{"compound": "Li4SrCu3F12", "space_group": "Im-3", "method": "hybrid DFT (HSE06)", "computed smallest valence-to-conduction band separation at the same k-point [eV]": 5.74}
{"compound": "sodium zinc arsenide (NaZnAs)", "space_group": "P4/nmm", "method": "hybrid DFT (HSE06)", "computed smallest valence-to-conduction band separation at the same k-point [eV]": 1.15, "computed SOC-corrected band gap [eV]": 1.05, "theoretical density [g/cm^3]": 4.41, "energy relative to the most stable decomposition products [meV atom⁻¹]": -93}
{"compound": "Ti₃Te₂O₁₂", "space_group": "P3̄", "method": "DFT (r2SCAN)", "computed smallest valence-to-conduction band separation at the same k-point [eV]": 2.77}
{"compound": "K2CN2", "space_group": "C2/m", "method": "hybrid DFT (HSE06)", "computed smallest valence-to-conduction band separation at the same k-point [eV]": 4.74}